Calculated properties

## antiperovskite Ba3SnO [Pm-3m], -3% uniaxial strain along [001]
GGA-PBEsol results
computed bandgap: 0.00 eV

## orthorhombic SrCuSe2 [Cmcm]
GGA-PBEsol results
computed bandgap: 0.00 eV

## Cu4AgAl5 [P4/mmm]
AM05 results
computed bandgap: 0.00 eV

## L12 Pt3Sn, -1% uniaxial strain along [111]
AM05 results
density of states within about 0.2 eV of the Fermi energy: 0.305 states/eV per atom
⟨vF⟩: 3.093 10⁵ m/s
strain energy per atom: 1.102 meV/atom
stress along the uniaxial loading direction (positive for tension): -2.214 GPa

## 2H-YCuO2 [P63/mmc], -1.5% biaxial strain in the (0001) plane
HSE results
cell volume per atom: 15.0 Å³ per atom

## CO2 [Cmce], at 2 GPa
r2SCAN+rVV10 results
longest C–X distance (X = first-shell neighbor): 1.159 Å

## tetragonal Rb2TeAt6 [I4/m]
r²SCAN results
cell volume per atom: 47.9 Å³ per atom

## hexagonal Co4NiCu [P-6]
EAM (force field) results
elastic stiffness constant C44: 59.37 GPa
ν (Hill average): 0.328
isotropic aggregate VP: 5.451 km/s
speed of sound (shear waves, polycrystal): 2.756 km/s
θD from elastic constants: 411.0 K